Simulation summary

Calculations on an isolated Fe adatom on Cu(111) with r2SCAN+rVV10 yield a closest Cu separation at the energetically most favourable adsorption site of 2.39 Å, a zad − z_top(clean) at the lowest-energy site of 1.85 Å, a Bader charge in the most favourable adsorption site of 0.36 e, a magnitude of the Hirshfeld atomic spin population N↑ − N↓ of the adatom at the minimum-energy site of 3.40 μ_B and a relative energy of the hcp site with respect to the fcc site of 0.008 eV.